{"formula": "CsK2OCl", "sg": "P4/mbm", "xc": "GGA-PBEsol", "volume [Å^3/atom]": 29.2}
{"formula": "MgSn₂O₃ (magnesium tin oxide)", "sg": "Pmmn, No. 59", "case": "free-standing 2D crystal, 2 layers", "xc": "MGGAC", "IP [eV]": 4.92}
{"formula": "AsIn₆P₅", "sg": "P4̄m2, No. 115", "xc": "r²SCAN", "lattice parameter a [angstrom]": 4.201, "c-axis length [angstrom]": 17.82}
{"formula": "InGaAl₂P₄ (indium gallium aluminum phosphide)", "sg": "Amm2, No. 38", "case": "substitutional Pb on the In site (Pb(In)), 1 in 4", "xc": "r²SCAN", "substitution energy [eV]": 1.99}